Calculations on an O atom (bonded to C, and to Si of the surface) of intact adsorbed hexafluoroacetylacetone (enol) on uncovered (100) face of Si0.5Ge0.5, reconstructed into asymmetric dimers with primitive (2×2) periodicity (surface concentration Γ = 0.82 nm⁻²) with HSE06 ΔSCF on r2SCAN+rVV10 geometries (remark: its lab check passed, but had no case like this; one random arrangement of the alloy) yield an O 1s binding energy (referenced to the vacuum level of the adsorbate-free surface, calibrated to one measured line) of 537.25 eV.
With scalar-relativistic r2SCAN, we obtain for an isolated neutral Cu–Ru atom pair (lowest state found, E(AB) − E(A) − E(B)) (remark: not checked against measurements) an interatomic potential at 2.2 Å of -1.967 eV.
With r2SCAN on HSE06 geometries, we obtain for interstitial F next to interstitial H in α-quartz SiO2 in P3221 (charge -1, spin 1/2, about C1 symmetry, nucleus: O with 2 Si at 1.60 to 1.62 Å, 2.57 Å from the atom with the most spin, the lower in isotropic coupling's size of 2 such) (remark: this charge is never the stable one) a ¹⁷O quadrupole coupling constant of -5.10 MHz and a Voronoi atomic spin population ρ of 0.013 electrons.
Calculations on gaseous CrMe (name: methylchromium) with B2GP-PLYP-D3(BJ)//ωB97X-D3(BJ) (remark: not checked against measurements; spin-contaminated) yield a vertical electron affinity of 0.39 eV, an electron affinity E(optimized neutral) − E(optimized anion) of 0.42 eV and a vertical electron detachment energy of the anion of 0.41 eV.
Calculations on Al on Si's site in Si2ON2 in Cmc21 with DD-RSH-CAM (remark: a lower state may be missing; this method missed its lab check on levels) yield an emission FWHM at 300 K for electron capture in charge state 0 of 0.85 eV.
With harmonic transition-state theory on optB88-vdW//rev-vdW-DF2, we obtain for the elementary step CH3OH* → CH2OH* + H* on CO-covered Rh(111) with 9.9 preadsorbed CO per nm² (slab cell with a surface area of 1.01 nm²) (remark: the same calculation in rev-vdW-DF2 missed its lab check on clean surfaces' barriers; the barrier may be too high, as the path starts above the reactants' lowest state; any barrier to entering the layer is left out) a log10 of the reactive sticking probability at 300 °C, assuming no blocking by the layer of -5.0.
Calculations on Hf substituting for one Ti atom at a depth of 1.3 Å in Al-terminated Al3Ti(110) with rev-vdW-DF2 yield a perpendicular height of hafnium measured from the outermost atoms of the clean surface of -1.19 Å, a distance of Hf from the ideal lattice position of 0.06 Å, a d_min(Hf–Al) of 2.76 Å, a net Bader charge of Hf of 0.63 e and a maximum host-atom displacement Δr_max of 0.06 Å.
Calculations on the reaction SiH4(g) → SiH3* + H* (dissociative adsorption) at the two atoms of one dimer (bare Si and bare Si) on otherwise Cl-passivated Si(001)-2×1 surface (in-plane supercell area 2.36 nm²) with r2SCAN+rVV10 (remark: this method missed its lab check on barriers) yield a forward reaction barrier from the adsorbed state of 0.23 eV, a transition state energy with respect to the isolated reactants of -0.32 eV and a reverse barrier of 2.09 eV.
Calculations on Ti(CH3CH(CH3)OH)(CH3CH(CH3)O)3(NH) adsorbed on N/Ti-terminated TiN(100) with rev-vdW-DF2 yield a longest C–O bond in the adsorbed species of 1.46 Å and a Ti-N bond length of the adsorbed species of 1.82 Å.
With DFT-HSE06, we obtain for O2 on Se's site in free-standing monolayer PdSe2 (pentagonal) a preferred charge state when the Fermi level lies at the middle of the band gap of 0.00 e and a single stable charge state of 0.00 e.
Calculations on the etch step HCl(g) → Cl (on 1 Ir) + H (on 1 Ir) (HCl breaking its H-Cl bond) on clean Ir(111) (1.02 nm² slab cell) with r2SCAN+rVV10 (remark: not checked against measurements) yield an energy of adsorption before the reaction step (negative if bound) of -0.34 eV and a reaction energy with the separated reactants as the zero of energy of -1.21 eV.
Calculations on a C–N defect pair (CO–NO) in baddeleyite-type HfO2 (charge +2, spin 1/2, on the O site with 3 Hf at a mean 2.08 Å and the O site with 3 Hf at a mean 2.08 Å, about C1 symmetry, nucleus: Hf with 6 O at 2.03 to 2.21 Å and 1 N at 2.37 Å, 3.5 Å from the atom with the most spin) with r2SCAN on HSE06 geometries (remark: hardly checked against measurements for such a metal; the orbital term is left out, and may be large; the isotropic part lacks core polarization) yield a ¹⁷⁷Hf Fermi contact hyperfine interaction of 4.56 MHz and a ¹⁷⁷Hf dipolar HFC A_dip (A∥ = A_iso + 2A_dip) of 1.42 MHz.
Calculations on substitutional Pb on the Sn site in freestanding 1T-SnS2 monolayer with r2SCAN+rVV10 with spin–orbit coupling (remark: one charge is never the lowest in HSE06 (negative U); such values missed their lab check) yield a (1+/2+) charge transition level above the VBM of 0.07 eV, a (1+/2+) charge transition level below the CBM of 1.88 eV, a Fermi-level position of the +2/+1 charge-state transition, with the vacuum level as zero of -7.04 eV, a (0/1+) charge transition level above the VBM of -0.71 eV, a (0/1+) charge transition level below the CBM of 2.67 eV and a Fermi-level position of the +1/0 charge-state transition, with the vacuum level as zero of -7.82 eV.
Calculations on a Si atom (bonded to 2 H and 2 Cl, and to O of the surface) of intact adsorbed SiH2Cl2 on a-InGaZnO4 (6.9 OH/nm²) (surface concentration Γ = 0.86 nm⁻²) with r2SCAN+rVV10 (remark: one small patch, and a learned potential made the glass; the surface is metastable, as it has a lower form; at best metastable, as a reacted form is lower) yield a silicon–hydrogen bond length of 1.47 Å, a d_min(Si–Cl) of 2.11 Å, a longest Si–Cl bond of 2.32 Å, a d(Si–O_surf) of 1.84 Å and a height above the topmost non-hydrogen atom of the adsorbate-free surface of 0.7 Å.
With optB88-vdW//rev-vdW-DF2, we obtain for CH3Cl adsorbed on Si-terminated TiSi(210) (axes b < c < a) (remark: the same calculation in rev-vdW-DF2 missed its lab check on binding energies) a Gibbs free energy change on adsorption (harmonic) at 200 °C and 10 Pa of 0.35 eV, a Gibbs free energy change on adsorption (harmonic) at 300 °C and 10 Pa of 0.57 eV and a Gibbs free energy change on adsorption (harmonic) at 400 °C and 10 Pa of 0.79 eV.
Calculations on a single interstitial Cu atom in a-HfAl2O5 (defect charge +1, E_F at mid-gap, mean over cells (lowest-energy site in each)) with PBEsol on r2SCAN geometries (remark: not checked against measurements; a learned potential made the glass; the glass settled further in some cells) yield a heat of solution relative to bulk Cu of 0.96 eV and a solution energy relative to an isolated Cu atom of -3.11 eV.
Calculations on an O atom (bonded to 4 Zn; 2.97 Å from the defect) at an O vacancy (charge +2; the missing O was bonded to 3 In and 2 Zn; nearest metals In at 2.5 Å, In at 2.5 Å, Zn at 2.5 Å, In at 2.6 Å and Zn at 2.7 Å) in a-InZnO (In:Zn = 1:5) with LAK on r2SCAN geometries (remark: such values missed their lab check; a learned potential made the glass) yield an oxygen-17 quadrupolar coupling C_Q of 4.06 MHz.
With ωB97M-V/SMD//B3LYP-D4, we obtain for Si nitride Si-N bond cleavage by F⁻ (Si(NHSiH3)(NH2)2-NH2 cluster, water as solvent) (3 additional explicit H₂O, etchant at 1 mol L⁻¹, associative reaction path) (remark: this method missed its lab check) a free energy of the pre-reaction complex with respect to the isolated reactants at 25 °C of 25.7 kJ/mol, an activation free energy from the separated reactants to the first transition state (Si–F bond formation) at 25 °C of 69.9 kJ/mol, a Gibbs free energy of the first intermediate (adduct) relative to the separated reactants at 25 °C of 44.2 kJ/mol, a ΔG‡(TS2, H transfer) measured from the separated reactants at 25 °C of 50.4 kJ/mol, a G_rel of intermediate 2 (adduct, 25 °C, reference: reactants at infinite separation) of 36.1 kJ/mol and a free energy of the third transition state (Si-N bond breaking) with respect to the isolated reactants at 25 °C of 55.5 kJ/mol.
Calculations on an inhibitor layer of FC6H4NH2 (bound by FC6H4NH2 → C6H5NF* + ½ H2) on clean Ru(0001) (in-plane cell area 1.57 nm²) with rev-vdW-DF2//r2SCAN+rVV10 (remark: r2SCAN+rVV10 missed its lab check on layers' densities and losses) yield a θ_sat, until sites run out or further molecules gain over 2.0 eV less than the first of 3.2 molecules per nm².
Calculations on SiCl2 on Si-precovered (16.1 nm⁻²), Si-terminated CoSi2(111) (slab cell with a surface area of 1.12 nm²) with r2SCAN+rVV10//rev-vdW-DF2 (remark: the same calculation in rev-vdW-DF2 missed its lab check on clean surfaces) yield an E_ad (negative = bound) of -2.12 eV and a change in adsorption energy relative to the clean surface (positive = weaker binding) of 0.62 eV.
With HSE06 on r2SCAN geometries, we obtain for an O atom (neighbours Ga at 1.91 Å (which has 3 O), Ga at 1.92 Å (4 O), Ga at 1.92 Å (4 O), Zn at 2.36 Å (4 O); 3.17 Å from the defect) at an O vacancy (charge +1; the missing O was bonded to 2 Ga and 1 Zn; nearest metals Zn at 1.6 Å, Ga at 1.7 Å, Ga at 2.7 Å, Ga at 3.2 Å and Ga at 3.5 Å) in a-GaZnO (Ga:Zn = 2:1) (remark: not checked against measurements; a learned potential made the glass; this form is never the stable one in HSE06) an A_iso(¹⁷O) of -31.6 MHz, a ¹⁷O hyperfine principal value (smallest in magnitude) of -20.1 MHz, an intermediate-magnitude ¹⁷O A-tensor principal component of -20.2 MHz and a principal ¹⁷O hyperfine coupling constant of largest magnitude of -54.6 MHz.
With a collision-limit estimate on CCSD(T)//PBE0-D3(BJ), we obtain for the gas-phase reaction Pt(CO)3(SMe2) → Pt(CO)3 + Me2S (remark: not checked against measurements; at the collision or kT/h limit) a log10 of the upper limit to the high-pressure-limit rate constant (s⁻¹) at 200 °C of 13.0.
Calculations on the Σ83(735)[11-2] symmetric tilt grain boundary in fcc aluminum with DFT-PBEsol (remark: the same calculation in r2SCAN missed its lab check) yield a σ_GB (grain boundary energy) of 0.578 J/m^2.
With DD-r2SCAN, we obtain for W at an interstitial site (W_i) in 4H-CSi (most favourable atomic arrangement for each defect charge) (remark: not checked against measurements) a lowest principal value of the defect elastic dipole, q = +2, Fermi energy at the valence-band maximum (expansion positive) of 17.7 eV, an elastic dipole P_mid (intermediate eigenvalue, positive for outward expansion of the crystal), charge +2, E_F = VBM of 25.5 eV and a most positive principal value of the elastic dipole tensor for charge state +2, Fermi level pinned at the VBM (positive for an expansive defect) of 25.8 eV.
Calculations on CH3CHO adsorption on Ru/Si-terminated CsCl-type RuSi(110) with optB88-vdW//rev-vdW-DF2 (remark: the same calculation in rev-vdW-DF2 missed its lab check on binding energies) yield a Gibbs free energy change on adsorption (harmonic) at 200 °C and 10 Pa of 0.51 eV, a Gibbs free energy change on adsorption (harmonic) at 300 °C and 10 Pa of 0.79 eV and a Gibbs free energy change on adsorption (harmonic) at 400 °C and 10 Pa of 1.06 eV.
With r2SCAN + T-matrix and Boltzmann transport, we obtain for a Sn-on-As substitution (SnAs) in zinc blende AlAs (BTE-RTA, T = 300 K, q = -1, n_def = 1e20 cm⁻³, carrier-phonon scattering not included) (remark: this method missed its lab check on dopants that give free carriers; the defect's scattering is probably a little low) a cut-off frequency below which phonon modes account for 50% of the lattice heat conduction of 1.7 THz and a phonon mean free path ℓ at which the normalised accumulated κ is 50% of 280 nm.
With transition-state theory on optB88-vdW//r2SCAN+rVV10, we obtain for the reaction Ru(tmm)(CO)3 → Ru(tmm)(CO)2* + CO* (Ru(tmm)(CO)3 = tricarbonyl(trimethylenemethane)ruthenium) at a full inhibitor layer of ethanol (bound by EtOH → C2H5O* + ½ H2; 4.2 per nm²), less one molecule per cell, on clean Pt(111) (supercell area 1.67 nm², p_gas = 10 Pa) (remark: not checked against measurements; from a constrained structure, not a true saddle; the top may be a constrained point on the way into the layer; with estimated vibrations) a log10 of the first-order rate constant for reaction of the adsorbed species, in s⁻¹, at 250 °C of 2.0.
With scalar-relativistic r2SCAN, we obtain for an isolated neutral N–Re atom pair (lowest electronic state found, interaction energy divided by the bare nuclear Coulomb repulsion) (remark: not checked against measurements; lacks spin-orbit coupling, which matters here) a Coulomb screening factor for atoms 0.8 Å apart of 0.0142, a Coulomb screening factor for atoms 0.9 Å apart of 0.00885, a Coulomb screening factor for atoms 1 Å apart of 0.00530, a Coulomb screening factor for atoms 1.1 Å apart of 0.00292, a Coulomb screening factor for atoms 1.2 Å apart of 0.00130 and a Coulomb screening factor for atoms 1.3 Å apart of 0.000189.
Calculations on gaseous NI3 (name: nitrogen triiodide) with ωB97M-V//ωB97X-D3(BJ) yield an I(5p) character of the attached electron's orbital at the anion's equilibrium geometry of 65 %, a N(2p) character of the attached electron's orbital at the anion's equilibrium geometry of 20 %, a N(2s) character of the attached electron's orbital at the anion's equilibrium geometry of 11 % and a √⟨r²⟩ of the excess-electron orbital at the anion's equilibrium structure of 2.5 Å.
With ωB97X-D3(BJ), we obtain for gaseous BFI2⁺ (doublet, rearranged, cation of: fluorodiiodoborane) a B-F internuclear distance of 1.278 Å and a distance between the closest pair of boron and iodine atoms of 2.115 Å.
With r2SCAN+rVV10, we obtain for orthorhombic Pca2₁ ZrO2 ((101)-oriented film, ε = -2% (biaxial), monodomain, x1 along the long cell axis, x3 along P referenced to fluorite) (remark: not checked against measurements) an elastic stiffness constant C44 of 94 GPa, an elastic stiffness constant C55 of 99 GPa and an elastic stiffness constant C66 of 140 GPa.
With r2SCAN+rVV10, we obtain for a parallel bilayer of MoSe2 on WSe2 midway between AbA BcB and AbA CaC stacking (ABC notation starting at the bottom, uppercase for anion sites, common lattice imposed by strain, perpendicular applied field D/ε0, negative downward, structure not re-relaxed under the field) (remark: not checked against measurements) an energy relative to AbA BcB stacking at 2 V/nm of 14.69 meV per unit cell.